1. YScAu₂Ge₂ [P3m1, #156]: hybrid DFT (HSE06) average DOS within approximately ±0.2 eV of the Fermi level 0.212 states/eV per atom
2. NdNi4In [F-43m]: AM05+U average DOS within approximately ±0.2 eV of the Fermi level 0.627 states/eV per atom, spin polarization near the Fermi level 5.54 %, max. atomic spin moment ms 2.897 Bohr magnetons
3. B27-TiB: r²SCAN+rVV10 average DOS within approximately ±0.2 eV of the Fermi level 0.453 states/eV per atom
4. NiTe [R-3m], +2% uniaxial strain along [1-100], other dimensions held: rVV10 average DOS within approximately ±0.2 eV of the Fermi level 0.771 states/eV per atom, mean Fermi speed 4.485 10⁵ m/s, strain-induced change in total energy 2.413 meV per atom, tension-positive uniaxial stress 1.611 GPa